Simulation summary

wurtzite zinc monoxide (space group #186), P_O defect, charge 0, spin 1/2, about C1 symmetry, nucleus: O with 4 Zn at 1.96 to 1.99 Å, 3.29 Å from the atom with the most spin; DFT-HSE06; principal ¹⁷O hyperfine value (smallest in size): -6.83 MHz; principal ¹⁷O hyperfine value (middle in size): -7.01 MHz; principal ¹⁷O hyperfine value (largest in size): -22.4 MHz; core-polarization part of the isotropic ¹⁷O hyperfine coupling: 4.20 MHz
amorphous HfO2 surface with 6.7 OH nm⁻², etch step *Hf + *OH + HI(g) → *Hf-I + H2O(g) (HI turning OH into H2O), cell area 1.19 nm²; rev-vdW-DF2//r2SCAN+rVV10 (remark: not checked against measurements; one patch of a glass that a learned potential made); reaction energy (from the separated reactants to the separated products): -0.44 eV; reaction energy (from the separated reactants to the separated products, at the best site found): -0.57 eV; reaction energy (from the separated reactants to the adsorbed products, before desorption): -1.15 eV; desorption energy of the gaseous product: 0.71 eV
amorphous InGaZnO4, O atom (bonded to 2 In and 1 Ga; to 2 In, 1 Ga and 1 Zn without the defect; 2.83 Å from the defect) at an O vacancy (charge 0; the missing O was bonded to 1 In, 1 Ga and 2 Zn; nearest metals In at 1.7 Å, Ga at 1.7 Å, Zn at 2.4 Å, Zn at 2.8 Å and In at 3.6 Å); DFT-r2SCAN (remark: such values missed their lab check; a learned potential made the glass; the sign means little, as η is near 1); quadrupole coupling C_Q of ¹⁷O: 3.66 MHz; field-gradient asymmetry η: 0.96
Σ5 (110)/(7-10)[001] asymmetric tilt grain boundary in fcc Cu; r2SCAN + Landauer transport (remark: this method missed its lab check); specific resistance: 0.210 fΩ m²; mean electron reflection probability (incident from the (110) grain): 21.2 %; mean electron reflection probability (incident from the (7-10) grain): 17.6 %; Landauer conductance per area: 0.9241 ×10¹⁵ S/m²
monoclinic (P21/c) Hf0.5Zr0.5O2 with La on 3.12% of the cation sites, Sc on 3.12% of the cation sites and compensating vacancies on 1.56% of the O sites, stress-free, one quasi-random Hf15Zr15LaScO63 cell; DFT-r2SCAN (remark: not checked against measurements); mean optical permittivity: 4.67
a single Cu adatom on Pd(110); transition-state theory on PBEsol (remark: the same calculation in r2SCAN+rVV10 missed its lab check on barriers); rate per path of hopping in the easiest direction (25 °C): 220000 s⁻¹; rate per path of hopping in the easiest direction (100 °C): 5.7e+06 s⁻¹; rate per path of hopping in the easiest direction (250 °C): 2.4e+08 s⁻¹; rate per path of hopping in the easiest direction (400 °C): 1.9e+09 s⁻¹
Kr–I pair (neutral atoms, isolated), lowest electronic state found, relative to the separated-atom limit; scalar-relativistic Hartree-Fock (remark: not checked against measurements); interaction energy (1.3 Å apart): 85.01 eV; interaction energy (1.4 Å apart): 60.17 eV; interaction energy (1.5 Å apart): 42.86 eV; interaction energy (1.6 Å apart): 30.90 eV; interaction energy (1.8 Å apart): 16.86 eV; interaction energy (2 Å apart): 9.297 eV
bare W(110) slab, reaction HfCp(NMe2)3 → Hf(C5H5)(NMe2)2* + NMe2* (HfCp(NMe2)3 = (cyclopentadienyl)tris(dimethylamido)hafnium) at a full inhibitor layer of diethyl sulfide (bound by Et2S → C2H5S* + C2H5*; 2.7 per nm²), in-plane cell area 1.48 nm², pressure of the gas 10 Pa; transition-state theory on optB88-vdW//r2SCAN+rVV10 (remark: not checked against measurements; from a constrained structure, not a true saddle; the inhibitors move aside, over an unknown barrier; with estimated vibrations); log10 of the rate constant of the reaction from the adsorbed state in s⁻¹ (250 °C): -18.2
gas-phase dissociative electron attachment e⁻ + ZrCpMe → ZrMe⁻ + Cp; r2SCAN-D4//ωB97X-D3(BJ) (remark: not checked against measurements); thermochemical threshold energy at 0 K: 3.78 eV
cubic gallium monoarsenide (GaAs) (space group #216), Fe_Ga at the (111) extrinsic stacking fault, q = 0; r2SCAN (VASP); magnetic moment of Fe (on the site nearest the fault plane): 3.58 μB; magnetic moment of Fe (far from the fault): 3.57 μB
tetragonal GeSi3 (space group #115), Cr_i defect, alloy with an ordered atomic arrangement; DD-RSH-CAM (remark: a lower state may be missing; this method missed its lab check); highest stable charge: 1 e; lowest stable charge: 0.00 e
gas-phase dissociative ionization e⁻ + AsCl2(SMe) → AsCl2 + SMe⁺ + 2 e⁻; PBE0-D3(BJ)//ωB97X-D3(BJ) (remark: not checked against measurements); thermochemical threshold energy at 0 K: 11.59 eV